Computed values

PtAg8 (I4/mmm) by PET-OMat-S (machine-learned potential) → energy of formation -0.01 eV per atom
(010) Mg₂CuNiGe₂ surface (Ibam, orthorhombic), t_film = 6.2 Å by MACE-MPA-0 (machine-learned potential) → surface energy 0.66 J/m²
wolframite-type MgWO₄ (P2/c, monoclinic), yttrium on the tungsten site, 1/8 substitution by optB86b-vdW (remark: doubtful: it includes the strain energy of another functional's geometry) → substitution energy 3.99 eV
(001) ZrNiSi surface (I4/mmm, tetragonal), t_film = 19.4 Å by SevenNet-l3i5 (machine-learned potential) → surface energy 1.75 J/m²
ordered BaAg₂Ga₁.₅Al₀.₅ (C222, orthorhombic), neutral aluminum antisite on the silver site (site 1 of 3), simulation box of 30 atoms by PBEsol → density of states within about 0.4 eV of the Fermi level 0.561 states/eV per atom
Sr₂Zn₇Al (P4̄m2, tetragonal) by HISS → density of states within about 0.4 eV of the Fermi level 0.379 states/eV per atom
SrRuAlO₆ (P312, trigonal), neutral oxygen vacancy defect, simulation box of 27 atoms by PBEsol+DMFT → largest lasting moment of a d shell in the paramagnet 1.310 μB, largest instantaneous moment of a d shell 1.997 μB
MnRh₂Al₃ (P4/mmm, tetragonal) by r2SCAN → net moment 0.44 μB per atom